Computed values

| crystal | system | method | remark | result |
|---|---|---|---|---|
| Hf0.5Zr0.5O2 (polar orthorhombic Pca2₁) doped with Sr on 3.12% of the cation sublattice and charge-balanced by vacancies on 1.56% of O sites | Zr16Hf15SrO63 SQS (one configuration), (001) film strained biaxially by -2%, collective polarization reversal with role reversal of polar and spacer layers | DFT-PBEsol | not checked against measurements | transition-state energy for polarization switching, relative to the initial polar state 60.7 meV per formula unit; reaction energy of polarization switching, E_final − E_initial, without dopant rearrangement 26.2 meV per formula unit; spontaneous polarisation along c, taken as half the switched charge 55.5 μC cm⁻² |
| gas-phase dissociative electron attachment e⁻ + TeH(hmds) → Te(hmds) + H⁻ | hmds: bis(trimethylsilyl)amido | PBE0-D3(BJ)//ωB97X-D3(BJ) | not checked against measurements | thermochemical reaction threshold ΔE(0 K) 1.90 eV |
| a single Nb adatom on bare Si(100), with buckled dimers (p(2×2)) | - | rev-vdW-DF2 | the same calculation in r2SCAN+rVV10 missed its lab check on barriers; assumes that the spin changes freely along the path | lowest hopping diffusion barrier 1.908 eV |
| surface step WCl6* + H* → WCl5* + HCl* on the (110) face of tungsten | - | RPBE//rev-vdW-DF2 | this method puts whole depositions too far uphill | reaction energy at infinite separation of the adsorbed species -1.04 eV |